First-principles data

Cs2RbTl2Br7 (I4/mmm) was studied in r2SCAN+rVV10, where its main component V$_{zz}$ of the EFG tensor at Cs equals -2.48 ×10²¹ V/m², its Cs quadrupolar asymmetry parameter η$_{Q}$ equals 0.00, its abs(C$_{Q}$) for Cs equals 0.206 MHz, its highest Cs NQR frequency equals 0.044 MHz, its main component V$_{zz}$ of the EFG tensor at Rb equals 0.65 ×10²¹ V/m² and its Rb quadrupolar asymmetry parameter η$_{Q}$ equals 0.00.